compound; system; theory; result
aqueous species Ce(C₆H₁₂NO₄)(H₂O)₄²⁺; "distorted dodecahedral, doublet, ligand bound by 2 alcohol OH, 1 amine N and 1 carboxyl O, protonated at coordinated alcohol O ×2; ligand, in any protonation state: bicinate"; ωB97M-V/SMD//B3LYP-D4 with no outer waters; "HOMO eigenvalue -9.048 eV; LUMO energy level (E_LUMO, potentially a diffuse state) 0.334 eV; implicit-solvent free energy of solvation -1017.6 kJ/mol; molecular dipole moment referenced to the center of mass 23.78 D"
aqueous [Hf(C9H6NO)(OH)3(H2O)]; "distorted octahedral, singlet, ligand bound by 1 phenolic O and 1 ring N; ligand, in any protonation state: 8-hydroxyquinolinate"; ωB97M-V/SMD//B3LYP-D4 with no outer waters; "HOMO eigenvalue -8.047 eV; LUMO energy level (E_LUMO, potentially a diffuse state) 0.039 eV; implicit-solvent free energy of solvation -141.2 kJ/mol; dipole moment 11.85 D"
[Sc(NO₃)(OH)(H₂O)₄]+ in aqueous media; "distorted pentagonal bipyramidal, singlet, ligand bound by 2 O; ligand, in any protonation state: nitrate"; ωB97M-V/SMD//B3LYP-D4 with no outer waters; "HOMO eigenvalue -11.101 eV; LUMO energy level (E_LUMO, potentially a diffuse state) 0.404 eV; implicit-solvent free energy of solvation -403.2 kJ/mol; molecular dipole moment referenced to the center of mass 19.25 D"
aqueous [TaO(C₆H₅O₃)(OH)₃]⁻ ion; "distorted octahedral, singlet, ligand bound by 1 carbonyl O and 1 phenolic O; ligand, in any protonation state: maltolate"; ωB97M-V/SMD//B3LYP-D4 with no outer waters; "HOMO eigenvalue -8.459 eV; LUMO energy level (E_LUMO, potentially a diffuse state) 0.525 eV; implicit-solvent free energy of solvation -348.3 kJ/mol; molecular dipole moment referenced to the center of mass 18.68 D"
[Sb(O₂)(OH)₅]²⁻ dissolved in water; "octahedral, singlet, ligand bound by 1 O; ligand, in any protonation state: peroxide"; ωB97M-V/SMD//B3LYP-D4 with no outer waters; "HOMO eigenvalue -8.057 eV; LUMO energy level (E_LUMO, potentially a diffuse state) 0.575 eV; implicit-solvent free energy of solvation -918.1 kJ/mol; molecular dipole moment referenced to the center of mass 7.57 D"
aqueous-phase [WO₂(C₂H₃O₂)(OH)(H₂O)₂]; "distorted octahedral, singlet, ligand bound by 1 carboxyl O; ligand, in any protonation state: acetate"; ωB97M-V/SMD//B3LYP-D4 with no outer waters; "HOMO eigenvalue -10.842 eV; LUMO energy level (E_LUMO, potentially a diffuse state) 0.579 eV; implicit-solvent free energy of solvation -155.4 kJ/mol; dipole moment 11.78 D"
aqueous species Ru(C₂H₃N₃)₂(OH)(H₂O)₃²⁺; "octahedral, doublet, ligand bound by 2 ring N, protonated at ring N ×2; ligand, in any protonation state: 1,2,4-triazole"; ωB97M-V/SMD//B3LYP-D4 with no outer waters; "HOMO eigenvalue -9.475 eV; LUMO energy level (E_LUMO, potentially a diffuse state) -0.896 eV; implicit-solvent free energy of solvation -788.1 kJ/mol; molecular dipole moment referenced to the center of mass 8.44 D"
aqueous [Sb(C₂H₄NO₂)(OH)₅]⁻ ion; "octahedral, singlet, ligand bound by 1 amine N; ligand, in any protonation state: glycinate"; ωB97M-V/SMD//B3LYP-D4 with no outer waters; "HOMO eigenvalue -9.893 eV; LUMO energy level (E_LUMO, potentially a diffuse state) 0.374 eV; implicit-solvent free energy of solvation -352.4 kJ/mol; molecular dipole moment referenced to the center of mass 16.45 D"